Computed values

Q: What does DFT-PBEsol give for Ti$_{3}$InS$_{6}$ (titanium indium sulfide) (R$\bar{3}$, No. 148)?
A: The electronic density of states near the Fermi level (within about 0.4 eV) is 0.415 states/eV per atom.

Experimentally, Fe0.5Co0.5 (B2, Pm-3m) has an ordered moment of 3 μB (for Fe, ordered alloy, approximate value, polarised neutron diffraction).
Q: What does DFT-PBEsol give for CoFe (P-6m2) (remark: doubtful: it relaxed to a cell whose proportions differ from the given one's by over 8%)?
A: The electronic density of states near the Fermi level (within about 0.4 eV) is 1.849 states/eV per atom, the spin polarization near the Fermi level is 4.99 % and the maximum site-projected spin moment is 0.145 Bohr magnetons.

Q: What does BEEF-vdW give for Sr substituting for Ca in Ca2RuIr3Si4 (P-4m2) (1 in 8)?
A: The electronic density of states near the Fermi level (within about 0.4 eV) is 0.457 states/eV per atom.

Q: What does DFT-PBEsol give for a neutral lanthanum-on-cobalt antisite ($\mathrm{La_{Co}}$) in La$_{2}$CoCuO$_{6}$ (lanthanum cobalt copper oxide) (R$\bar{3}$, No. 148) (40-atom simulation cell)?
A: The electronic density of states near the Fermi level (within about 0.4 eV) is 0.509 states/eV per atom, the spin polarization near the Fermi level is -44.57 %, the total spin magnetic moment of the cell is 4.377 Bohr magnetons and the maximum site-projected spin moment is 0.860 Bohr magnetons.

Task: estimate the DFT-r2SCAN result for BaCa$_{2}$RuFe$_{2}$O$_{9}$ (P3m1, No. 156).
Answer: electronic density of states near the Fermi level (within about 0.4 eV) 0.179 states/eV per atom, spin polarization near the Fermi level 4.51 % and maximum site-projected spin moment 3.546 Bohr magnetons

Task: estimate the DFT-PBEsol result for Pt16GaCu15 (R-3m).
Answer: electronic density of states near the Fermi level (within about 0.4 eV) 0.509 states/eV per atom

Q: What does optPBE-vdW give for a substitutional cobalt impurity at the platinum site ($\mathrm{Co_{Pt}}$) (next to 8 Fe, 2 Ni and 2 Pt) in Fe-Pt-Ni compound Fe$_{4}$Pt$_{3}$Ni (C2/m, No. 12) (16.7% Co doping)?
A: The electronic density of states near the Fermi level (within about 0.4 eV) is 0.921 states/eV per atom, the spin polarization near the Fermi level is -24.00 %, the total spin magnetic moment of the cell is 25.87 Bohr magnetons and the maximum site-projected spin moment is 2.754 Bohr magnetons.

Q: What does AM05 give for TaW$_{4}$Ge$_{2}$Si$_{8}$ (I4/mmm, No. 139)?
A: The electronic density of states near the Fermi level (within about 0.4 eV) is 0.189 states/eV per atom.